DFT results

We ran r²SCAN+rVV10 on (diethylamino)trimethylsilane adsorbed on bare W(110) (1.13 nm² cell) and found that its closest approach of the molecule's N to any surface W atom is 2.60 Å, its relative lengthening of the molecule's most elongated Si-N bond upon adsorption is 6 % and its sum of the Bader net atomic charges over the adsorbed molecule is -0.10 e.